* adsorbed aniline on the bare (110) face of GaSb, coverage 0.63 per nm², intact: r2SCAN+rVV10 length of the shortest adsorbate-to-surface N-Ga bond 2.16 Å, largest Δr(C–N) upon adsorption 0.045 Å, largest Δr(N–H) upon adsorption 0.017 Å, maximum change in C–C bond length upon adsorption -0.010 Å